- Co4Sb3AsS4 (R3): MS2 (remark: doubtful: it includes the strain energy of another functional's geometry) energy of mixing from CoSbS and CoAsS in the P213 structure 19.05 meV/atom
- monoclinic Co2SbAsS2 (P21): GGA-PBE (remark: doubtful: it includes the strain energy of another functional's geometry) energy of mixing from CoSbS and CoAsS in the P213 structure 23.69 meV/atom